Computed values

[PBE] MoNbEu2N4 (Pmma, #51): shear modulus = 122 GPa, Young's modulus = 305 GPa
[r2SCAN+rVV10] Na6MgS4O16 (P21/c, #14): shear modulus = 27 GPa, Young's modulus = 67 GPa
[r2SCAN] Heusler MnNi2Si: shear modulus = 40 GPa, Young's modulus = 112 GPa
[r2SCAN+rVV10] SnMgBa (P4/nmm, #129): shear modulus = 23 GPa, Young's modulus = 56 GPa
[r2SCAN+rVV10] CsGa27Ge25Te26 (P3): shear modulus = 10 GPa, Young's modulus = 24 GPa
[r2SCAN] RhSi2 (Fm-3m): shear modulus = 21 GPa, Young's modulus = 61 GPa
[r2SCAN+rVV10] CrMn2TlO6 (Cm, #8): shear modulus = 32 GPa, Young's modulus = 83 GPa
[r2SCAN] CdRhTi4 (P4/mmm, #123): shear modulus = 58 GPa, Young's modulus = 152 GPa
[r2SCAN] wolframite-type NbScO4: shear modulus = 69 GPa, Young's modulus = 184 GPa
[PBE] Ni6Nb7 μ phase: shear modulus = 85.4 GPa, Young's modulus = 224 GPa
[r2SCAN] Ga2ZnAu4Ti (P4/mmm, #123): shear modulus = 19 GPa, Young's modulus = 55 GPa
[r2SCAN+rVV10] Hg2PrTlTe4 (P-3m1, #164): shear modulus = 11 GPa, Young's modulus = 29.9 GPa
[PBE] IrNi (I41/amd, #141): shear modulus = 133 GPa, Young's modulus = 344 GPa
[r2SCAN] ScRu3C (Pm-3m): shear modulus = 151 GPa, Young's modulus = 379 GPa
[r2SCAN] ReSiB (I4mm, #107): shear modulus = 205.7 GPa, Young's modulus = 498 GPa
[r2SCAN] Lu4PbRbTe4 (R-3m, #166): shear modulus = 27 GPa, Young's modulus = 68 GPa
[r2SCAN] Al5Co2Nb (I4/mmm, #139): shear modulus = 117.7 GPa, Young's modulus = 283 GPa
[PBE] cubic Laves phase Mg2Gd: shear modulus = 20 GPa, Young's modulus = 51 GPa
[r2SCAN] ZnPd2P (Pmn21, #31): shear modulus = 45 GPa, Young's modulus = 123 GPa
[r2SCAN] Ga5IrNi2Mn2 (P4/mmm, #123): shear modulus = 61 GPa, Young's modulus = 159 GPa
[r2SCAN] NiBaP2 (Cmcm, #63): shear modulus = 22 GPa, Young's modulus = 56 GPa
[r2SCAN] Os3Hf4Li4 (I4/mmm, #139): shear modulus = 40 GPa, Young's modulus = 98 GPa
[r2SCAN+rVV10] PdCs2F4 (I4/mmm, #139): shear modulus = 8 GPa, Young's modulus = 22 GPa
[r2SCAN] C15 Ir2Y (Fd-3m, #227): shear modulus = 91.7 GPa, Young's modulus = 241 GPa